WTaCP [P3m1, trigonal] | PET-OMAD-S (machine-learned potential) | V/N 16 A^3/atom
NiAs-type CrTe [P63/mmc], -2% biaxial strain in the (0001) plane | DFT (PBEsol) | out-of-plane strain ε⊥ for the (0001) orientation 1.936 %
ordered Ge₀.₁₂₅Si₀.₈₇₅ [Amm2, orthorhombic], uniaxially strained by -0.5% along [001] | DFT (PBEsol) | calculated Eg^dir 0.472 eV
ordered Al₀.₅Ga₀.₅N [P3m1, trigonal], biaxially strained by -1% in the (112̄0) plane | DFT (r2SCAN) | a-axis lattice constant 3.125 angstrom | unit cell dimension c 5.042 angstrom | ρ_calc 4.817 g/cc | average nearest-neighbor distance 1.895 angstrom | minimum distance from Ga to its nearest neighbors 1.922 angstrom | maximum first-shell Ga–neighbour separation r_max 1.949 angstrom
zinc orthosilicate [I4̄2d, tetragonal] | DFT (PBE) | CBM effective mass 0.33 m_0
Cr₆PAs₅ [R32, rhombohedral] | SevenNet-l3i5 (machine-learned potential) | elastic stiffness c44 77.69 GPa
ordered Zn₂Sn₀.₅Si₀.₅O₄ [C2/m, monoclinic] | SevenNet-0 (machine-learned potential) | V/N 11 A^3/atom
Co9PtNi2 [P4/mmm], +3% biaxial strain in the (001) plane | DFT (PBEsol) | magnetic moment 1.4 μB per atom
TaGaBa₂O₆ [P4/mmm, tetragonal] | DFT (PBEsol) (remark: without LO-TO splitting) | ω_max(Γ) 707 cm^-1
LiFeNb2O6 [Pmm2], at 8 GPa | DFT (r2SCAN) | magnetic moment 0.3 μB per atom
GeHf₃O₈ [P2/m, monoclinic] | PW91 (remark: doubtful: it includes the strain energy of another functional's geometry) | relative energy E_rel (reference: Pmmm ordering) 0.838 meV atom⁻¹
aluminum orthotantalate [Cmmm, orthorhombic] | SevenNet-l3i5 (machine-learned potential) | E_form -2.9 eV per atom
Al₈Mn₄Lu [I4/mmm, tetragonal], under 4 GPa pressure | DFT (PBEsol) | V/N 14 A^3/atom
SnSi₂O₆ [C2, monoclinic], under 3 GPa pressure | PET-OMat-S (machine-learned potential) | V/N 14 A^3/atom
GeSi₂ [I4̄m2, tetragonal], biaxially strained by +1% in the (001) plane | MACE-MPA-0 (machine-learned potential) | V/N 21 A^3/atom
PdNi7Si4 [P-3m1], at 5 GPa | MS2 | V/N 11 A^3/atom
Co₂PdFe [I4/mmm, tetragonal], +2.4% biaxial (001) strain at constant perpendicular cell length | CHGNet 0.3.0 (machine-learned potential) | strain energy 10.99 meV atom⁻¹ | average in-plane stress (tensile positive) 5.915 GPa
NiCo₂Rh [Pmm2, orthorhombic] | DFT (PBE) | N(E) within ~0.2 eV of EF 1.027 states/eV per atom | average band velocity magnitude at EF 2.736 10⁵ m/s | spin polarization ratio near the Fermi energy -43.48 % | maximum spin magnetic moment on a single atom 1.841 μ_B | direction-averaged ωp 5.148 eV | direction-averaged ρλ 7.589 10⁻¹⁶ Ω m²
ZrV3Si4 [Pm] | DFT (PBE) | average distance from the V site to its 7 nearest neighbors 2.567 angstrom
TiNbGe2Si2 [C2], +0.75% shear strain between [010] and [100] | PET-OMAD-S (machine-learned potential) | strain energy 0.271 meV atom⁻¹ | τ_shear 0.766 GPa
Re₇Mo₃ [P3m1, trigonal], under 5 GPa pressure | DFT (PBEsol) | calculated bandgap energy 0.0 eV
AlCuRu [F4̄3m, cubic], biaxially strained by +3% in the (111) plane | vdW-DF2 (remark: without LO-TO splitting) | ω_max(Γ) 247 cm^-1
Al₄CoPt₃ [R3, rhombohedral] | EAM (force field) | V/N 15 A^3/atom
lead monosulfide, two-dimensional (2D) nanosheet | DFT (PBEsol) | calculated Eg^dir 1.664 eV
Li₃PS₂Se₂ [Fmm2, orthorhombic], uniaxially strained by -3% along [001] | DFT (PBE) | maximum first-shell P–neighbour separation r_max 2.229 angstrom | strain averaged over the two transverse directions 0.632 %
Na₂B₂MnO₆ [R3̄, rhombohedral] | PBE+U | calculated lowest unoccupied minus highest occupied band energy on the Brillouin-zone sampling grid (can exceed the band gap, 0 if smaller than 0.1 eV) 1.62 eV
TbN [Fm-3m], +1.6% uniaxial strain along [111] | DFT (PBEsol) | average band velocity magnitude at EF 0.659 10⁵ m/s | maximum spin magnetic moment on a single atom 6.016 μ_B; vs experimental value: unstrained TbN (rock salt, Fm-3m): ordered moment 7 μB (for Tb)
GeSiN₂O [Cm, monoclinic], biaxially strained by +3% in the (001) plane | DFT (PBE) | maximum first-shell Si–neighbour separation r_max 1.789 angstrom | out-of-plane strain ε⊥ for the (001) orientation -0.965 %
AlHf₄N₃ [P6₃/mmc, hexagonal] | TPSS | N(E) within ~0.4 eV of EF 0.231 states/eV per atom
CdSnO3 [R32], +1.5% biaxial strain in the (11-20) plane | DFT (PBE) | CBM effective mass 0.14 m_0
Pb2ZrRuO6 [P4/mmm] | DFT (PBE) (remark: doubtful: it includes the strain energy of another functional's geometry) | E_form -1.7 eV per atom
zinc-blende aluminium nitride, biaxially strained by -1% in the (111) plane | MEAM (force field) | strain energy 2.539 meV atom⁻¹ | average in-plane stress (tensile positive) -3.967 GPa